Calculations on gaseous GeI2 (name: diiodogermylene) with binary-encounter-Bethe (BEB) theory on G0W0 levels//ωB97X-D3(BJ) (remark: not checked against measurements) yield an electron impact energy at maximum σ_ion of 50 eV.

With LAK on r2SCAN geometries, we obtain for an O atom (bonded to 1 Ga and 3 Zn; 3.37 Å from the defect) at interstitial H (charge +1; as a hydroxyl; nearest metals Zn at 2.4 Å, Zn at 2.5 Å, Zn at 2.6 Å, Zn at 2.8 Å and Zn at 2.8 Å) in amorphous Ga-Zn mixed oxide with a molar Ga-to-Zn ratio of 1:5 (remark: such values missed their lab check; a learned potential made the glass) an oxygen-17 quadrupolar coupling C_Q of -2.41 MHz.

Calculations on the gas-phase ion-pair formation e⁻ + LaCl3(OMe2) → LaCl3⁻ + Me2O⁺ + e⁻ with CCSD(T)//ωB97X-D3(BJ) (remark: not checked against measurements) yield a thermochemical threshold at 0 K of 9.67 eV.

Calculations on a C atom (bonded to N and 3 C) of intact adsorbed Ta(NtBu)(NEt2)3 on clean NiSi(010) surface (indexed in Pnma with b as the shortest axis) (adsorbed at a surface density of 0.44 × 10¹⁴ per cm²) with r2SCAN ΔSCF on r2SCAN+rVV10 geometries (remark: its lab check passed, but had no case like this; the thin slab distorts; the surface is metastable, as it has a lower form; the hole is probably overscreened in this small cell; a charge-transfer final state, so the main line may lie higher) yield a C 1s binding energy (referenced to the Fermi level, calibrated to one measured line) of 286.61 eV.

With transition-state theory on RPBE with PBEsol's prefactor, we obtain for a single nickel adatom at an A-type step, with its square microfacet, on Rh(111) (remark: the same calculation in r2SCAN+rVV10 missed its lab check on barriers; only a scale, as the barrier is under 3 kT) a rate constant k(400 °C) per path for terrace hops of 2.1e+11 s⁻¹.

Calculations on the reaction Al(Me-amd)I2* → AlI2* + Me-amd* on Al/Cu-terminated θ-CuAl2(101) (Me-amd: N,N'-dimethylacetamidinate) with rev-vdW-DF2 (remark: this method missed its lab check; the top lies below the separated reactants or products) yield an activation energy (Ea) relative to the adsorbed reactant state of 0.30 eV and a transition-state energy relative to the gas-phase reactant of -1.44 eV.

With RPBE//rev-vdW-DF2, we obtain for SiHCl3 adsorbed on the CH3O-precovered Si-terminated TaSi2(10-12) surface (7.9 CH3O/nm²) (slab area 1.53 × 10⁻¹⁴ cm² per cell) (remark: the same calculation in rev-vdW-DF2 missed its lab check on clean surfaces; the surface itself rearranges; the layer rearranges into a lower form than its reference; an adsorbed state may be short-lived; the layer has a lower arrangement that the search missed; the search may have missed a lower arrangement of the layer; may include a further rebuilding of the surface) an adsorption energy ΔE_ads (exothermic negative) of 0.23 eV.

Calculations on the Nb_Zr–F_i pair in monoclinic ZrO2 (charge +1, spin 1/2, about C1 symmetry, nucleus: Zr with 7 O at 2.07 to 2.26 Å, 2.2 Å from the atom with the most spin) with r2SCAN on HSE06 geometries (remark: a lower, rearranged state exists; the isotropic part lacks core polarization; in a test radical the isotropic part was over 25% off the all-electron value) yield a Zr-91 spin-dipolar hyperfine constant A_dip (A∥ = A_iso + 2A_dip) of 0.56 MHz.

Calculations on B on C's site next to B on C's site in C (Fd-3m) (charge -1, spin 1/2, about D3d symmetry) with PBEsol on HSE06 geometries yield a combined contribution of all boron atoms to the net spin magnetisation of 0.54 electrons and a combined contribution of all carbon atoms to the net spin magnetisation of 0.46 electrons.

Calculations on the reaction HCl(g) → HCl(surface, split or whole) on rearranged configuration of a-InGaZnO4 with surface OH after HCl adsorption at 5.2 molecules/nm² (periodic surface cell, 1.16 nm² in area) with r2SCAN+rVV10 (remark: not checked against measurements; a rebuilt layer, which a real surface needn't reach; one patch of a glass that a learned potential made) yield an avg. reaction energy, zero to current coverage of -1.59 eV and a mean energy of reaction for raising the coverage from 3.4 per nm² to this value of -1.36 eV.

With r2SCAN+rVV10, we obtain for the reaction 1/2 F2(g) → F(surface) on F-covered GaAs(110) at a coverage of 11.8 F atoms/nm², starting from the clean surface (periodic surface cell, 1.35 nm² in area) (remark: this method missed its lab check on metals; a rebuilt layer, which a real surface needn't reach) an avg. reaction energy, zero to current coverage of -3.53 eV and a mean energy of reaction for raising the coverage from 8.9 per nm² to this value of -3.48 eV.

With r2SCAN-D4//ωB97X-D3(BJ), we obtain for the reactant complex of the gas-phase ligand exchange AlH(C2H5)2 + BH3 → AlH2(C2H5) + BH2CH2CH3 (singlet) (remark: not checked against measurements) a ΔH_298 with respect to the isolated reactants of -191.1 kJ mol⁻¹.

With LAK on r2SCAN geometries, we obtain for an In atom (neighbours O at 2.11, 2.12, 2.14 and 2.19 Å; H at 1.82 Å; nearest metal Zn at 2.95 Å; 1.82 Å from the defect) at interstitial H (charge -1; as H on metal; nearest metals In at 1.8 Å, Zn at 2.0 Å, Ga at 2.7 Å, In at 2.8 Å and Zn at 2.9 Å) in amorphous In-Ga-Zn-O (In:Ga:Zn = 3:1:2) (remark: such values missed their lab check, which had only other elements; a learned potential made the glass; usually not the lowest form at this charge; includes a lasting rearrangement of the glass) a ¹¹⁵In nuclear quadrupole coupling constant (C_Q) of 255 MHz and an EFG tensor asymmetry of 0.65.

Calculations on a (210) slab of Ir (#225) (slab thickness 15.5 Å, relaxed 1×1 surface cell, interlayer spacing at the cut 0.86 Å) with r²SCAN yield a work function of 5.03 eV. Experimentally, Ir (fcc, Fm-3m) has a work function of 5 eV (single crystal, (210) face, field emission).

With r2SCAN+rVV10//rev-vdW-DF2, we obtain for *MoCl4 → *MoCl3 + *Cl on Mo(321) predosed with chlorine to 7.2 atoms nm⁻² (slab area 1.11 × 10⁻¹⁴ cm² per cell) (remark: the same calculation in rev-vdW-DF2 missed its lab check on clean surfaces' barriers; the saddle has no imaginary mode on a rigid slab; the layer rearranges into a higher form than its reference, and a lower one may exist; the saddle is mainly another motion than the bond's breaking) a transition-state energy relative to the gas-phase reactant of -3.42 eV and a transition-state destabilization relative to the clean surface, both energies referenced to the gas (positive = less stable) of 2.73 eV.

With HSE, we obtain for the Li_Ga–Li_i pair in α-GaN (charge +1, spin 1, about Cs symmetry, nucleus: Li with 4 N at 1.96 to 2.15 Å, 1 Li at 2.09 Å and 3 Ga at 2.48 to 2.51 Å, part of the defect, 2.0 Å from the atom with the most spin) an isotropic HFCC of ⁷Li of 7.01 MHz, a ⁷Li dipolar hyperfine coupling T (A∥ = a_iso + 2T) of 2.10 MHz, a CQ(⁷Li) of 0.24 MHz, an asymmetry parameter of the electric-field-gradient (EFG) tensor of 0.85, a N↑ − N↓ in the atom's Voronoi cell of 0.041 electrons and a Ns↑ − Ns↓ in the atom's PAW sphere of 0.001 electrons.

Calculations on an O atom (bonded to 2 Ga and 1 Zn; 3.93 Å from the defect) at an O vacancy holding one H (charge -1; as H on metal; the missing O was bonded to 2 Ga and 1 Zn; nearest metals Ga at 1.6 Å, Zn at 1.7 Å, Ga at 1.9 Å, Ga at 2.9 Å and Zn at 3.4 Å) in amorphous In-Ga-Zn oxide (In:Ga:Zn = 1:3:2) with LAK on r2SCAN geometries (remark: such values missed their lab check; a learned potential made the glass; it may ionize in a larger cell; metals trap two of the electrons, and in HSE06 such forms are almost never as stable as charge +1; the sign means little, as η is near 1) yield an oxygen-17 quadrupolar coupling C_Q of -4.34 MHz.

With transition-state theory on r2SCAN+rVV10, we obtain for the reaction Si-O + NH3 → Si-NH2 + H-O of one molecule with one Si-O bond in amorphous ZrSiO4 network (single reaction site chosen for low E_product, 1.68 Å bond, first shell of attacked Si: 4 O, of leaving O: 1 Si and 2 Zr, θ at O = 101° and 129° relative to the bond) (remark: not checked against measurements; a learned potential made the glass; other bonds change too; may be several orders of magnitude too high; the search is unsure in glasses with a metal; includes the molecule's move from another atom, where it may react more easily; no tunnelling or back reaction) a log10 of the first-order rate constant in s⁻¹ at 25 °C for a molecule adjacent to the bond of -29.8.

With LAK on r2SCAN geometries, we obtain for an O atom (bonded to 3 In and 1 Zn; 3.48 Å from the defect) at an O vacancy (charge 0; the missing O was bonded to 3 In; nearest metals In at 1.6 Å, In at 2.0 Å, In at 2.4 Å, Zn at 3.1 Å and In at 3.5 Å) in amorphous In-Zn oxide (In:Zn = 2:1) (remark: such values missed their lab check; a learned potential made the glass) an oxygen-17 quadrupolar coupling C_Q of 2.70 MHz.

With RPBE on rescaled r2SCAN geometries, we obtain for an isolated 1.19 nm thick (111) slab of Ag (#225) (5 atomic planes, ordered array of 6.9 N adatoms per nm² on the upper surface) (remark: functionals differ widely on its moments) a DOS at EF per conductor atom of 0.341 states/(eV atom).

Calculations on an added chlorine atom in amorphous TiSi (in one cell, at the highest saddle of the easiest endless path, with nearby atoms Ti 2.27, Ti 2.32, Ti 2.34, Ti 2.51, Si 2.60 Å away) with r²SCAN (remark: a learned potential made the glass; no mode is imaginary here, as the unstable one also moves the host) yield a wavenumber of the lowest of three localised chlorine modes in a rigid host of 173 cm^-1, a middle of the three Cl normal-mode frequencies in a rigid host of 285 cm^-1 and a vibrational frequency ν_max of Cl (highest of 3 modes, fixed host) of 380 cm^-1.

With r2SCAN+rVV10, we obtain for a gain peak (mostly the antisymmetric deformation of CH3 bonded to N; the higher in wavenumber of 2 such) in the infrared difference spectrum (after less before, reacting groups only, field normal to the surface, 20 cm-1 line width) of the step Ti(NMe2)4 → Ti(NMe2)3* + NMe2* on Ru(0001), with a quarter layer of O in hcp hollows (2×2) (1.0 nm² cell) (remark: such values missed their lab check in r2SCAN+rVV10; the product may have lower forms) a harmonic vibrational frequency of 1497 cm^-1.

With r2SCAN with semicore states, we obtain for the 24 Ga atoms in amorphous Ga-Zn mixed oxide with a molar Ga-to-Zn ratio of 1:2 (pristine, quenched model 4) (remark: such values missed their lab check; a learned potential made the glass) a mean abs(C_Q) of Ga-71 over all sites of 15.7 MHz, a site-averaged magnitude of the ⁷¹Ga NMR quadrupolar coupling C_Q (19 sites with 4 O in the first coordination shell) of 16.3 MHz and a site-averaged magnitude of the ⁷¹Ga NMR quadrupolar coupling C_Q (5 sites with 5 O in the first coordination shell) of 13.6 MHz.

With PBEsol on HSE06 geometries, we obtain for an As dangling bond (backed by two Ga and one In) with added F (charge 0; 0.9 Å into the In0.5Ga0.5As from the interface; nearest its centre are As at 0.9 Å, F at 0.9 Å and Ga at 2.6 Å) in a stack of Al2O3 on In0.5Ga0.5As(110) (remark: atoms' shifts narrowly missed their lab check; one small model of the interface; the alloy is an ordered stand-in) an initial-state ΔBE(As 3d) due to the defect (single atom, higher ΔBE of 2 site types 3.9 Å from defect center) of 0.14 eV, an As 3d ΔBE due to the defect (initial state, single atom, r = 4.0 Å from the defect centre) of 0.07 eV, an In 3d ΔBE due to the defect (initial state, single atom, r = 4.4 Å from the defect centre) of 0.09 eV, an As 3d ΔBE due to the defect (initial state, single atom, r = 4.5 Å from the defect centre) of 0.07 eV, an Al 2p ΔBE due to the defect (initial state, single atom, r = 4.6 Å from the defect centre) of 0.17 eV and an O 1s ΔBE due to the defect (initial state, single atom, r = 4.7 Å from the defect centre) of 0.13 eV.